Calculated properties

Task: estimate the ωB97X-D3(BJ) result for gaseous HfCp2(OMe)2⁻ (doublet, anion of: bis(cyclopentadienyl)dimethoxohafnium) (remark: more diffuse functions might bind the anion more; the ion is at best metastable).
Answer: lowest Hirshfeld spin population on one cyclopentadienyl ligand 0.22, highest Hirshfeld spin population on one cyclopentadienyl ligand 0.23 and Hirshfeld spin population ρs of each OCH₃ ligand 0.05